First-principles data

Formula; Case; Theory; Shortest Al-Ir distance [Å]; Bader charge of the Al solute [e]; Expansion normal to the boundary, relative to the clean one [Å]
Al at the Σ7 (321)[-111] symmetric tilt grain boundary in fcc Ir; substituting for Ir, 1.21 solute atoms per nm²; r²SCAN; 2.49; 2.22; 0.00